DFT results

hydroxylated α-cristobalite SiO₂(101) (4.9 OH/nm², single silanols), etch step (*O)SnF3 + HF(g) + H2O(g) → *OH + H2O(g) + SnF4(g) (HF breaking the last Sn-O back bond, with H2O as the proton's relay; once the site has reacted with 2 HF; Sn in place of the reacting Si atom; the site also has a dative bond to *OH), 1.63 nm² cell by HSE06-D3(BJ)//r2SCAN+rVV10 with a ωB97M-V cluster correction (remark: not checked against measurements; other bonds change too) -> E_rxn (non-interacting products minus non-interacting reactants) 1.22 eV, ΔE_rxn from isolated reactants to adsorbed products (before desorption) -0.96 eV
dissociation of adsorbed BO into adsorbed B and O on Mo(321) by r2SCAN+rVV10//rev-vdW-DF2 (remark: not checked against measurements) -> ΔE_rxn (species adsorbed separately) -0.04 eV
amorphous HfO₂ film surface with an areal OH density of 6.7/nm², reaction Hf(NMe2)4 → HfC8H24N4(H)* (in which the surface's O-H bond parts, with what it took from the surface in brackets; Hf(NMe2)4 = tetrakis(dimethylamido)hafnium) at a full inhibitor layer of methanesulfonic acid (bound by MeSO3H + OH* → CH3SO3* + H2O; 4.2 per nm²), less one molecule per cell,, 1.19 nm² cell by r2SCAN+rVV10 (remark: not checked against measurements; one patch of a glass that a learned potential made; the reference layer relaxed to a lower form) -> adsorbed-product state energy with respect to the isolated reactants -1.31 eV
reaction Ru(cymene)(chd)* + O* → Ru(chd)* + cyclo[C(CH(CH3)2)CH(O)CHC(CH3)CHCH]* on Ru(0001), chd: 1,3-cyclohexadiene, cymene: p-cymene by r2SCAN+rVV10//rev-vdW-DF2 (remark: this method puts whole depositions too far uphill) -> ΔE_rxn (species adsorbed separately) -1.24 eV
bare TiN(100) surface, reaction [C2H3O2]* + MoCp2H2 → H* + [C2H3O2]MoH(C5H5)2* (MoCp2H2 = bis(cyclopentadienyl)dihydridomolybdenum) at a full inhibitor layer of acetic acid (bound by AcOH → C2H3O2* + ½ H2; 5.6 per nm²), less one molecule per cell,, 1.78 nm² cell by rev-vdW-DF2//r2SCAN+rVV10 (remark: not checked against measurements; a spectator ligand has slipped on or left its metal) -> adsorbed-product state energy with respect to the isolated reactants 1.69 eV
amorphous Si₂N₂O with NH₂, OH and NH surface densities of 1.7, 3.4 and 3.4 nm⁻², respectively, etch step (*O)SiF3 + HF(g) → *OH + SiF4(g) (HF breaking the last Si-O back bond; once the site has reacted with 2 HF; the site also has a dative bond to *NH2), at the Si that starts bonded to F at 1.64, F at 1.64, F at 1.67, N at 1.75 and O at 1.77 Å, whose 1.77 Å bond breaks, 1.18 nm² cell by rev-vdW-DF2//r2SCAN+rVV10 (remark: not checked against measurements; its edge-sharing tetrahedra may be unusually reactive; one patch of a glass that a learned potential made; one site of one small amorphous model; other bonds change too; the reference surface relaxed to a lower form; the surface is metastable, as it has a lower form) -> E_rxn (non-interacting products minus non-interacting reactants) -0.33 eV, ΔE_rxn from isolated reactants to adsorbed products (before desorption) -0.55 eV, desorption energy of the gas-phase product 0.22 eV
reaction cyclo[CH2CH2CH2CH2CH]* → cyclo[CH2CH2CH2CHCH]* + H* on Si-terminated hexagonal MoSi2(10-11) by rev-vdW-DF2 (remark: not checked against measurements) -> ΔE_rxn (species adsorbed separately) -0.23 eV
CCHCHCHCO* dissociation into CHCHCHC* and CO* on Rh(111) by optB88-vdW//rev-vdW-DF2 (remark: not checked against measurements) -> ΔE_rxn (species adsorbed separately) -0.60 eV
transfer of one bromine atom from adsorbed MoO₂Br to the Mo/N-terminated β-Mo₂N(001) surface to leave adsorbed MoO₂ by r2SCAN+rVV10//rev-vdW-DF2 (remark: this method puts whole depositions too far uphill) -> ΔE_rxn (species adsorbed separately) -0.60 eV
the reaction CHCCCH* → 2 CHC* on Si-terminated IrSi(011) (axes b < a < c) by optB88-vdW//rev-vdW-DF2 (remark: not checked against measurements) -> ΔE_rxn (species adsorbed separately) 0.72 eV
otherwise H-covered Si(110), reaction Ge2H5* → GeH* + GeH4(g) (elimination from an adsorbed fragment; the group's GeH3 leaves with one of its own H atoms) at two bonded surface atoms (Si-Ge2H5 and Si-H), 1.25 nm² cell by RPBE//r2SCAN+rVV10 (remark: not checked against measurements) -> overall reaction energy, products separated 1.15 eV, pre-desorption reaction energy (to adsorbed products) 1.21 eV, product desorption energy -0.06 eV
amorphous Al2O3 with 7.2 OH per nm², reaction [C2H5O]* + MoCl5 → Cl* + [C2H5O]MoCl4 at a full inhibitor layer of ethanol (bound by EtOH + OH* → C2H5O* + H2O; 5.4 per nm²), 1.11 nm² cell by HSE06-D3(BJ)//r2SCAN+rVV10 (remark: not checked against measurements; in the adsorbed product the ligand only bridges to the surface; one patch of a glass that a learned potential made; the slab has a lower form) -> adsorbed-product state energy with respect to the isolated reactants -1.92 eV
SiH₂CH₃* → CH₃* + SiH₂* step on the Ni-terminated (100) facet of δ-Ni₂Si, indexed with b < a < c by rev-vdW-DF2 (remark: not checked against measurements) -> ΔE_rxn (species adsorbed separately) 0.79 eV
cyclo[CCH₂CH₂CHCCH₂CH₂CH]* → cyclo[CCH₂CH₂CHCCHCH₂CH]* + H* on Ir(111) by RPBE//rev-vdW-DF2 (remark: not checked against measurements) -> ΔE_rxn (species adsorbed separately) -0.30 eV
reaction Ta(N(CH3)2)N* → Ta(N(CH3)2)* + N* on N-terminated ε-TaN(10-11) by RPBE//rev-vdW-DF2 (remark: this method puts whole depositions too far uphill) -> ΔE_rxn (species adsorbed separately) 0.89 eV
loss of one Br atom from adsorbed AlBr₃ to the surface, forming AlBr₂* and Br*, on Al-terminated Al₃Ta(110) by RPBE//rev-vdW-DF2 (remark: this method puts whole depositions too far uphill) -> ΔE_rxn (species adsorbed separately) 0.22 eV
the reaction SiBrI3* → SiI3* + Br* on Si-terminated TaSi2(10-12) by r2SCAN+rVV10//rev-vdW-DF2 (remark: not checked against measurements) -> ΔE_rxn (species adsorbed separately) -1.56 eV
the reaction Ti(CH3CH(CH3)O)2* → Ti(CH3CH(CH3)O)* + CH3CH(CH3)O* on Si-terminated C54-TiSi2(111) by rev-vdW-DF2 (remark: this method puts whole depositions too far uphill) -> ΔE_rxn (species adsorbed separately) 0.04 eV
loss of one H atom from adsorbed CH₃N(CH)CH₂CH₂N(CH₃)CH₃ to the Al/Ni-terminated NiAl(110) surface, leaving CH₃N(C)CH₂CH₂N(CH₃)CH₃* and H* by rev-vdW-DF2 (remark: not checked against measurements) -> ΔE_rxn (species adsorbed separately) -0.06 eV
amorphous organosilicate dielectric (SiCOH) averaging 0.67 methyl groups per silicon atom (simulated as Si₂₇C₁₈O₄₅H₅₄), reaction Si-O + HCl → Si-Cl + H-O of one molecule with one Si-O bond, at one 1.63 Å bond picked for a low transition state, with the attacked Si bonded to 3 O and 1 C, and the leaving O to 2 Si at an angle of 140° to the bond by r2SCAN+rVV10 (remark: this method missed its lab check on reaction energies; the glass is a bond-switching model) -> product-state energy with the free molecule plus empty glass as the zero of energy (negative = more stable) -0.24 eV
reaction W(N(CH3)2)* + H* → W* + HN(CH3)2* on W(110) by rev-vdW-DF2 (remark: this method puts whole depositions too far uphill) -> ΔE_rxn (species adsorbed separately) 0.62 eV
reaction CHCCHCCH* → CHCCH* + CHC* on Si-terminated PtSi(011) (axes b < a < c) by rev-vdW-DF2 (remark: not checked against measurements) -> ΔE_rxn (species adsorbed separately) 0.59 eV
SiClCH₃* → SiCH₃* + Cl* on Cu(111) by optB88-vdW//rev-vdW-DF2 (remark: not checked against measurements) -> ΔE_rxn (species adsorbed separately) 0.02 eV
dissociation of SiClOC(CH₃)(CHC(CH₃)(O))* into acac* and SiCl* on Ru/Si-terminated RuSi(110) (CsCl structure), acac: acetylacetonate by optB88-vdW//rev-vdW-DF2 (remark: not checked against measurements) -> ΔE_rxn (species adsorbed separately) 0.60 eV